Calculated properties

Crystal & Symmetry & Theory & Result & expt. \\
\hline
Ir4HgP12 & Im-3, no. 204 & r2SCAN meta-GGA & magnetic moment 0.0 μB per atom & - \\
AgCrSe2 (silver chromium diselenide) & R3m, no. 160 & r2SCAN meta-GGA & density 6.23 g/cm³; formation energy with respect to competing phases -9 meV per atom; cohesive energy (E_coh) 3.43 eV/atom & - \\
Na3Sc(BO3)2 & P-3, no. 147 & HSE06 hybrid DFT & theoretical minimum direct band gap 5.35 eV & - \\
vacancy-ordered double perovskite dicesium tin hexaiodide & - & r²SCAN+rVV10 with independent particles and r²SCAN+rVV10's gap, at long wavelengths & static birefringence Δn (IPA) 0.000; n(0) (IPA) 2.31 & - \\
ScNi2Pb & Fm-3m & r2SCAN meta-GGA & density 9.79 g/cm³; formation energy with respect to competing phases 76 meV per atom; cohesive energy (E_coh) 4.33 eV/atom; DOS at E_F 0.55 per eV per atom & - \\
CsSnAs3O6 & R3, no. 146 & G0W0@r²SCAN (with r²SCAN's spin-orbit coupling added) & theoretical smallest direct gap from G0W0 with spin-orbit coupling 5.55 eV; theoretical G₀W₀+SOC gap difference E_g(direct) − E_g(fundamental) 0.05 eV & - \\
NaYCr2O8 & I-4m2 & HSE06 hybrid DFT & theoretical minimum direct band gap 3.51 eV & - \\
NaSrFeF6 & P3, no. 143 & r²SCAN+U & magnetic moment 0.0 μB per atom & - \\
Sr2MgMoO6 (strontium magnesium molybdenum oxide) & Fm-3m, no. 225 & r2SCAN meta-GGA & density 5.28 g/cm³; formation energy with respect to competing phases 5 meV per atom; cohesive energy (E_coh) 5.69 eV/atom & - \\
Hf2TiSb & I4/mcm, no. 140 & r2SCAN meta-GGA & spin polarization of the current (negative for minority spin) 6 %; smallest principal plasma frequency 1.83 eV; highest Drude plasma frequency along any direction 3.93 eV; ρ × λ 19.8 10⁻¹⁶ Ω m²; best-axis ρλ product 9.8 10⁻¹⁶ Ω m²; ρλ along the worst axis 40.1 10⁻¹⁶ Ω m² & - \\
K2SrTa2O7 & I4/mmm & r2SCAN meta-GGA & electron effective mass m* 0.47 m_e & - \\
PdIn2Te3 & R-3m, no. 166 & DFT (PBEsol) & volume per atom 27 A^3/atom & - \\
LiTiN3 & R-3m, no. 166 & r²SCAN+D4 & magnetic moment 0.0 μB per atom & - \\
KSb & P2_1/c, no. 14 & HSE06 hybrid DFT & theoretical minimum direct band gap 1.25 eV & band gap = 0.9 eV \\
AlB2-type chromium diboride & - & r2SCAN meta-GGA & formation enthalpy -0.4 eV/atom & formation enthalpy = -130 kJ/mol (298 K) \\
BaLaAlO4 & I4mm, no. 107 & r2SCAN meta-GGA & theoretical energy gap 3.1 eV & - \\